* Ga(C4H5NO4)(H2O)3⁺ (aq), octahedral, singlet, ligand bound by 1 amine N and 2 carboxyl O; ligand, in any protonation state: L-aspartate: ωB97M-V/SMD//B3LYP-D4 with no outer waters WBI_min(Ga–O_carboxyl) 0.45, highest Ga–O(carboxyl) Wiberg bond order 0.48, Ga–N(amine) Wiberg bond index 0.42, smallest Wiberg bond order among the Ga–OH2 bonds 0.37, largest Wiberg index between gallium and any aqua ligand 0.38